Crystal  System  Method  Result
the transition state of the gas-phase silylation RuOF4 + SiH2Cl2 → RuO(SiHCl2)F3 + HF  singlet path  ωB97X-D3(BJ)  r_Ru–F (breaking bond) 2.02 Å; bond order (Mayer) of the Ru–F bond undergoing cleavage 0.54; r_H–Si (breaking bond) 1.72 Å; bond order (Mayer) of the H–Si bond undergoing cleavage 0.37; forming Ru–Si bond length 2.77 Å; Mayer bond order of the forming Ru-Si bond 0.45
gas-phase RuF5 + SiCl4 ligand-exchange product complex before dissociation into RuClF4 and SiCl3F  quartet  ωB97X-D3(BJ)  Ru–F distance (bond broken in the reaction) 2.29 Å; Mayer bond index of the Ru-F bond that the reaction cleaves 0.16; Si–Cl distance (bond broken in the reaction) 5.67 Å; Mayer bond index of the Si-Cl bond that the reaction cleaves 0.00; r_Ru–Cl (bond formed during the reaction) 2.15 Å; Mayer bond index of the Ru-Cl bond that the reaction creates 1.22